Crystal  Symmetry  Case  Functional  Remark  Result
LiPrO2  P2_1/c  N_{O} center, site 4e at 0.41 0.24 0.98  HSE06  4f levels left out  transition level above valence band (+3/+2) 0.77 eV; transition level below conduction band (+3/+2) 4.19 eV; transition level above valence band (+2/0) 1.42 eV; transition level below conduction band (+2/0) 3.54 eV; transition level above valence band (0/-1) 1.87 eV; transition level below conduction band (0/-1) 3.09 eV
Ba2Bi2O7  Imma  -  r²SCAN  -  computed band gap 0.60 eV
BaSnS3  Pnma  Ba_{Sn} center  HSE06  further charges may be stable  transition level above valence band (0/-1) 0.17 eV; transition level below conduction band (0/-1) 1.51 eV; transition level above valence band (-1/-2) 0.97 eV; transition level below conduction band (-1/-2) 0.71 eV
orthorhombic perovskite strontium zirconate  Pnma  H_{i} center  HSE06  -  transition level above valence band (+1/-1) 4.18 eV; transition level below conduction band (+1/-1) 1.13 eV
Y2WO6  P212121  neutral W vacancy, site 4a at 0.07 0.48 0.06, W-rich  r²SCAN  -  defect formation energy 13.94 eV
ordered inverse spinel manganese orthotitanate  -  (100) surface plane, half a plane of O termination above 2 Mn, from the bulk band edges  r2SCAN+U  -  electron affinity 2.42 eV
post-perovskite magnesium metagermanate  -  (001) surface plane, half a plane of MgO termination above O, from the bulk band edges  HSE06  -  electron affinity 5.88 eV
La5O2NS4  C2/m  F_{O} center, site 4i at 0.5 0 0.09  HSE06  further charges may be stable  transition level above valence band (+1/0) 2.23 eV; transition level below conduction band (+1/0) 0.04 eV